Calculated properties

## MoTiCSi (space group R3m, rhombohedral)
revTPSS results
N(E) within ~0.2 eV of EF: 0.762 states/eV per atom
mean Fermi speed: 3.437 10⁵ m/s

## Mg₃Lu₄Ga (space group P4/mmm, tetragonal)
r2SCAN results
reflectance R at λ = 589 nm: 58.09 %
index of refraction at 589 nm: 2.282
extinction coefficient κ (λ = 589 nm): 3.318
index of refraction at 193 nm: 1.371
extinction coefficient κ (λ = 193 nm): 1.896